DFT results

* P-3m1 CaMg2Sb2(0001) on I4mm Pb2ZrTiO6(110) [perovskite (100)]: r2SCAN+rVV10 with HSE06 band edges (remark: this method missed its lab check) conduction band lineup (film measured from the substrate) 0.97 eV
* Co$_5$NiPt$_4$ (Pmmm): r2SCAN + spin-orbit coupling magnetic anisotropy constant K 1.32 MJ/m³, MAE 0.18 meV per magnetic atom, μ₀H_a 2.9 T, magnetic hardness parameter √(K/(μ₀M_s²)) 1.14, theoretical (BH)_max 255 kJ/m³
* LaRhIrGa$_2$ (P4/nmm): r²SCAN V$_{zz}$(Ir) -13.2 ×10²¹ V/m², η$_Q$(Ir) 0.00, Ir NQCC (absolute value) 260 MHz, maximum iridium nuclear quadrupole resonance (NQR) frequency 130 MHz
* SmOF (R-3m), O on F's site, in the growth that favours it most: r2SCAN with HSE06 band edges E$_f$(q = 0, E$_F$ = E$_{VBM}$) 1.43 eV
* FeTi4S8 (C2/m): r²SCAN mean-field ordering temperature 178 K, Weiss constant θ 178 K
* CoPd$_7$ (Fm-3m): r²SCAN interband ε$_2$ at 3 eV 10, interband ε$_2$ at 5 eV 5.4
* Zn$_2$Sn$_2$Sb$_3$As (C2): r2SCAN+rVV10 rms displacement of Zn along the a axis at 298 K 0.122 Å, square root of the b-axis mean-square displacement of Zn at 298 K 0.123 Å, r.m.s. amplitude of thermal vibration of Zn along the c-axis at T = 298 K 0.123 Å, rms displacement of Sn along the a axis at 298 K 0.105 Å, square root of the b-axis mean-square displacement of Sn at 298 K 0.108 Å, r.m.s. amplitude of thermal vibration of Sn along the c-axis at T = 298 K 0.108 Å
* MgBeSe2 (Cm): r²SCAN refractive index n for polarisation along θ = 64° from z, φ = 0° from x 2.216, refractive index n for polarisation along θ = 26° from z, φ = 180° from x 2.224, refractive index for polarisation parallel to the b-axis 2.226
* Cu$_2$GeTe$_3$ (copper germanium telluride) (Imm2): r2SCAN+rVV10 rms atomic displacement of copper per Cartesian direction at 298 K 0.125 Å, rms atomic displacement of germanium per Cartesian direction at 298 K 0.104 Å, rms atomic displacement of tellurium per Cartesian direction at 298 K 0.105 Å
* CsEu2F7 (C2/m): r²SCAN saturation magnetic polarisation J$_s$ 0.75 T
* amorphous TiO2 on GaP: r2SCAN with hybrid band edges (remark: a learned potential made the glass; this method failed its lab check) conduction band offset (CBO, the insulator relative to the semiconductor) 0.041 eV
* ScMnFeB$_2$ (I-4m2): r2SCAN + spin-orbit coupling magnetic anisotropy constant K 0.83 MJ/m³, MAE 0.14 meV per magnetic atom
* Fe$_2$HfSb (P6$_3$/mmc): r2SCAN + spin-orbit coupling Hf orbital moment for magnetization along [120] -0.031 μB
* Ba$_2$Au$_6$GaSi (Fm-3m), 197Au Mössbauer parameters: r²SCAN Mössbauer quadrupole splitting of gold -3.36 mm/s, V$_{zz}$(Au) -31.7 ×10²¹ V/m², η$_Q$(Au) 0.00
* TaIr on CdZnTe2(110): r2SCAN with HSE06 band edges (remark: this method failed its lab check) E$_c$ − E$_F$ at the interface 0.23 eV
* CaIrGa$_4$ (Cmcm): r²SCAN Ir NQCC (absolute value) 228 MHz, maximum iridium nuclear quadrupole resonance (NQR) frequency 125 MHz